First-principles data

bare Ru(0001), surface Ru atom (bonded to 9 Ru, and to Si and Cl of the adsorbate; 0.2 Å above the adsorbate-free surface's top heavy atom; one of 3 alike) beside reacted Si2Cl6 (split into ClSi (on Ru), 3 × Cl (on Ru) and Cl2Si (on Ru)), coverage 0.99 per nm²; r²SCAN+rVV10 (remark: other products may be lower); shortest Ru–Ru bond length: 2.66 Å; Ru-Ru bond length (max): 2.75 Å; length of the Ru-Si bond to the adsorbed species: 2.45 Å; length of the Ru-Cl bond to the adsorbed species: 2.47 Å
amorphous In-Ga oxide (In:Ga = 2:1), O atom (bonded to 2 In and 1 Ga; 3.91 Å from the defect) at interstitial H (charge -1; as a hydroxyl; nearest metals In at 2.4 Å, In at 2.5 Å, In at 2.6 Å, Ga at 2.8 Å and In at 3.1 Å); HSE06 on r²SCAN geometries (remark: such values missed their lab check; a learned potential made the glass; the structure isn't a minimum in HSE06; it may ionize in a larger cell; metals trap two of the electrons, and in HSE06 such forms are almost never as stable as charge +1); oxygen-17 quadrupolar coupling C_Q: 5.08 MHz
a-InGaZnO (In:Ga:Zn = 10:1:1), In atom (bonded to 5 O; to 4 O without the defect; 3.19 Å from the defect) at an O vacancy holding two H (charge +2; as one H on metal and a hydroxyl; the missing O was bonded to 3 In; nearest metals In at 1.8 Å, In at 2.3 Å, In at 2.3 Å, In at 3.2 Å and In at 3.6 Å); LAK on r²SCAN geometries (remark: such values missed their lab check, which had only other elements; a learned potential made the glass); ¹¹⁵In NQCC (C_Q): 200 MHz
gaseous Rh(NMe2)3⁻, doublet, anion of: tris(dimethylamido)rhodium; ωB97X-D3(BJ); shortest Rh–N bond length (central atom to ligand): 1.937 Å; maximum Rh–N distance (central atom to ligand): 1.978 Å; narrowest N–Rh–N angle: 103 deg; θ_max(N–Rh–N): 151 deg
CHCCHCHCHO* + O* → CHCCHCHCO* + OH* step on the (110) surface of Mo; rev-vdW-DF2; breaking C-H bond distance at the TS: 1.59 Å; length of the forming H-O bond in the transition state: 1.29 Å; modulus of the imaginary harmonic frequency of the transition structure on a rigid slab: 1585 cm-1; net charge on the adsorbate at the saddle point (Bader partitioning): -2.99 e; zero-point energy contribution to the forward activation barrier: -0.12 eV
a-SiO₂ terminated by OH at an areal density of 4.1 nm⁻², band of the antisymmetric Si-C stretch of CH3 bonded to Si (mixed with the skeletal bend at Si bonded to two C and two O; rock of CH3 bonded to Si; one mode per cell) at the reacting site after the step O-H* + O-SiMe2(NMe2)* → (O)2SiMe2* + HNMe2 (earlier: SiMe2(NMe2)2 binds at O-H and loses NMe2 as HNMe2), 1.5 nm² surface cell; DFT-PBEsol (remark: one small patch, and a learned potential made the glass; the product may have lower forms); mean length of the bonds involved in the stretch: 1.850 Å
P21/c Hf₀.₅Zr₀.₅O₂ with 6.25% of the cations replaced by Sc, charge-balanced by O vacancies at 1.56% site concentration, lattice-matched to the polar phase's (001) plane under -3% biaxial strain, own minimum-energy orientation, cation disorder from a single Hf₁₅Zr₁₅Sc₂O₆₃ SQS; DFT (LDA) (remark: not checked against measurements); energy above the polar Pca2_1 film: -29.9 meV per formula unit
bare Ru(0001) vs. a-SiO₂ (4.1 OH/nm²), initial uptake of (2,4-dimethylpentadienyl)(ethylcyclopentadienyl)ruthenium after the inhibitor trimethoxy(propyl)silane (100 Pa; a layer with a one-molecule gap in each cell wherever it stays), precursor gas at 10 Pa; transition-state theory on optB88-vdW//r²SCAN+rVV10 (no better than guessing on published processes) (remark: r2SCAN+rVV10 missed its lab check on sticking probabilities; first steps on ideal surfaces, not a film's selectivity; one patch of a glass that a learned potential made; the limits are for a further step that takes 1 s or no time; the slab has a lower form; this approach missed its lab check on selectivity; uptake on SiO2 is rough); lower limit of the common logarithm of the Ru(0001)-to-SiO₂ uptake-rate ratio at 150 °C: 0.0; upper limit of the log10 uptake-rate ratio Ru(0001)/SiO₂ at 150 °C: 4.3
SiC (space group P6₃mc), Al_Si at the C-core 90° Shockley partial in the basal plane, 4H polytype, Burgers vector 1/3⟨1-100⟩, line along ⟨11-20⟩, glide plane (0001), core structure: glide set, with the double-period reconstruction, one defect per 12.3 Å of line; DFT-r2SCAN (remark: this method missed its lab check in Si); Eb to the dislocation (q = -1, Eb > 0 attractive): 0.49 eV
Mo(N(CH3)2)3(NH) adsorbed on Mo/N-terminated β-Mo2N(001); optB88-vdW//rev-vdW-DF2 (remark: the same calculation in rev-vdW-DF2 missed its lab check); formation energy relative to Mo(s), CH₄(g), NH₃(g) and H₂(g): 1.79 eV
gas-phase dissociative ionization e⁻ + GaMe(NCO) → Ga(NCO) + CH3⁺ + 2 e⁻; r²SCAN-D4//ωB97X-D3(BJ) (remark: not checked against measurements); Eth (thermochemical, 0 K): 11.09 eV
Se-site-doped 2H-MoSe₂ (P63/mmc) with an atomic ratio Br/(Se + Br) of 1.56% (5.0×10²⁰ cm⁻³), layered bulk, neutral dopants in a periodic supercell, undoped r2SCAN+rVV10 lattice parameters, without SOC; r²SCAN on r²SCAN+rVV10 geometries (remark: the same calculation in HSE06 missed its lab check); electron effective mass from the plasma frequency (undoped host, rigid bands, same n): 0.668 m0; bare plasma frequency ωp of the pristine host under rigid-band n-type doping to the same carrier density: 1.02 eV
beta-Ga2O3 (space group C2/m), Sn on Ga's site, octahedral Ga site, charge +1, no free-carrier scattering, 1e20 defects/cm³, averaged over directions; PBEsol (partly with r²SCAN force constants) + T-matrix and Boltzmann transport (remark: the same calculation in r2SCAN missed its lab check on dopants that give free carriers; the defect's scattering is probably a little low); thermal conductivity (lattice part, 200 K): 25.8 W/(m·K); thermal conductivity (lattice part, 400 K): 11.6 W/(m·K); thermal conductivity (lattice part, 600 K): 7.61 W/(m·K)
gas-phase reaction Mo(CH2CHCH2)4 → Mo(CH2CHCH2)2(CH2CHCH) + CH3CHCH2; transition-state theory on ωB97M-V//PBE0-D3(BJ) with Lindemann falloff (remark: this method missed its lab check on main-group rates); log10 of the rate coefficient in s⁻¹ at 300 °C with N₂ as bath gas at 100 Pa: -7.3
Mo(110)/m-HfO₂(010)/Mo(110) MIM structure with 5.6 added oxygen atoms per nm², model's 48 O atoms bonded to four Hf in the monoclinic HfO2(010) in a stack; PBEsol on r²SCAN geometries (remark: atoms' shifts narrowly missed their lab check; one small model of the interface; the shift's zero is unsure by a few tenths of an eV); average oxygen 1s binding-energy shift without final-state effects, measured from the mean line position in monoclinic HfO₂(010) at a distance of 3 to 5.5 Å from the metal: 0.24 eV; lowest oxygen 1s binding-energy shift excluding final-state screening, referred to the average photoemission line in monoclinic-phase HfO₂(010) between 3 and 5.5 Å from the metal: 0.03 eV; max ΔBE_initial(O 1s) vs. the m-HfO₂(010) average at 3–5.5 Å from the metal: 0.55 eV
gaseous Rh(MeCp)(CO), name: carbonyl(methylcyclopentadienyl)rhodium; ωB97M-V without VV10//ωB97X-D3(BJ) (remark: a ground state's spin is unsure); net dipole moment: 2.00 D
alpha-Al2O3 (space group R-3c), C on O's site next to N on O's site, charge +1, spin 1, about C1 symmetry, nucleus: Al with 5 O at 1.84 to 2.00 Å and 1 C at 2.14 Å, 2.14 Å from the atom with the most spin; DFT-HSE06 (remark: the ground state is unsure; the isotropic part lacks core polarization); ²⁷Al Fermi contact coupling A_iso: 57.0 MHz; ²⁷Al dipolar hyperfine coupling b (A∥ = a_iso + 2b): 6.47 MHz
H_i in a-In₂O₃, averaged over sites; HISS (remark: a learned potential made the glass; not checked against measurements; leaves out levels buried in the valence band, so may be too shallow; some of its traps are shallow in r2SCAN, and may ionise in a larger cell); filled Kohn-Sham defect level relative to the conduction band minimum (charge -1, as a hydroxyl beside two trapped electrons): -0.91 eV
ion-pair dissociation of gaseous Cu(PF₃) into Cu⁺ and PF₃⁻ by electron impact; PBE0-D3(BJ)//ωB97X-D3(BJ) (remark: not checked against measurements); Eth (thermochemical, 0 K): 8.53 eV
the gas-phase reaction Bi(NiPr2)3 → Bi(NHiPr)(NiPr2)2 + propene; ωB97M-V//PBE0-D3(BJ) (remark: not checked against measurements); one-step enthalpy of the transition state relative to the reactants at 298 K: 237.0 kJ mol⁻¹; Gibbs free energy of activation at 298 K and 1 bar (one step): 237 kJ mol⁻¹; Gibbs free energy of activation at 500 K and 1 bar (one step): 236 kJ mol⁻¹; Gibbs free energy of activation at 700 K and 1 bar (one step): 236 kJ mol⁻¹
CH3N adsorbed on Co(0001); rev-vdW-DF2; nearest-neighbour N_ads–Co_surf distance: 1.85 Å; r(C–H) within the adsorbate: 1.10 Å; r(C–N) within the adsorbate: 1.46 Å
rock-salt TaC (space group Fm-3m), r2SCAN structure; PBEsol + Boltzmann transport with a constant mean free path (remark: not checked against measurements); transverse orbital magnetoresistance Δρ/ρ at Bλ = 100 T nm (averaged over three axes): 0.26 %; transverse orbital magnetoresistance Δρ/ρ at Bλ = 1000 T nm (averaged over three axes): 11 %; longitudinal orbital MR (three-axis average, field × mean free path = 100 T nm): 0.10 %; longitudinal orbital MR (three-axis average, field × mean free path = 1000 T nm): 3.1 %
displacement of 3 H₂O from [ZrF₄(H₂O)₄] by F⁻ to yield [ZrF₅(H₂O)]⁻ in water; DLPNO-CCSD(T)/CBS//B3LYP-D4 plus ωB97M-V/SMD solvation with no outer waters (remark: the same calculation in ωB97M-V/SMD missed its lab check; the method's mean absolute error on like measurements is 9.5 log units); log10 of the complex formation constant at 25 °C: 25.1
single Cr atom on freestanding 1T-SnS₂ monolayer with two S vacancies at nearest sites on opposite faces, adsorption configuration, supercell of 46 atoms excluding the adatom; r²SCAN+rVV10 (remark: the spin state depends on the k-mesh); energy of the highest occupied state referenced to the atom-side vacuum level: -5.79 eV; E_LUMO vs. vacuum level on the side with the atom: -5.25 eV
diamond cubic Si, Au–F complex (Au_Si–Fᵢ), charge +1, spin 1/2, about Cs symmetry, nucleus: Si with 3 Si at 2.34 Å and 1 Au at 2.46 Å, with the most spin; PBEsol on HSE06 geometries; N↑ − N↓ in the atom's Voronoi cell: 0.203 electrons
one Bi atom on free-standing pristine monolayer GaSe, where it lands, in a periodic sheet of 64 atoms; r²SCAN+rVV10; energy of the highest occupied state referenced to the atom-side vacuum level: -5.26 eV; E_LUMO vs. vacuum level on the side with the atom: -3.55 eV
gas-phase reaction SnH3(NEtMe) → SnH3(NHMe) + C2H4; transition-state theory on r²SCAN-D4//PBE0-D3(BJ) (remark: not checked against measurements); lg(k∞/s⁻¹) at T = 200 °C: -13.8; lg(k∞/s⁻¹) at T = 300 °C: -9.1; lg(k∞/s⁻¹) at T = 400 °C: -5.7
free pair of neutral yttrium and rhenium atoms, lowest-energy state found, zero impact parameter, as a function of c.m. collision energy; scalar-relativistic ωB97M-V (remark: not checked against measurements); closest-approach distance at 300 eV: 0.940 Å; closest-approach distance at 1000 eV: 0.703 Å; closest-approach distance at 3000 eV: 0.517 Å
gas-phase dissociative ionization e⁻ + IrMe(CO)3 → IrMe(CO)2⁺ + CO + 2 e⁻; ωB97M-V//ωB97X-D3(BJ) (remark: not checked against measurements; far from the other functionals); Eth (thermochemical, 0 K): 9.70 eV
gaseous WO, name: tungsten monoxide; ωB97M-V//ωB97X-D3(BJ); W 5d weight in the excess-electron MO of the relaxed anion: 51 %; O 2p weight in the excess-electron MO of the relaxed anion: 18 %; share of the attached electron's orbital in the relaxed anion not accounted for by the isolated atoms' occupied shells: 31 %; root-mean-square orbital radius r_rms of the excess electron (relaxed anion): 2.0 Å
tetragonal (P42/nmc) Hf0.5Zr0.5O2 with Ca on 3.12% of the cation sites, compensating vacancies on 1.56% of the O sites and uncompensated vacancies on 1.56% of the O sites, stress-free, one quasi-random Zr16Hf15CaO62 cell; DFT-r2SCAN (remark: not checked against measurements); min(apc, bpc, cpc): 5.084 Å; intermediate-length cell edge in the pseudocubic setting: 5.088 Å; longest pseudocubic axis: 5.197 Å
CH3NH2 adsorbed on N-terminated ε-TaN(10-11); optB88-vdW//rev-vdW-DF2 (remark: the same calculation in rev-vdW-DF2 missed its lab check); E_ads (negative if bound): -1.93 eV; formation energy w.r.t. CH₄(g) + NH₃(g) + H₂(g): -0.91 eV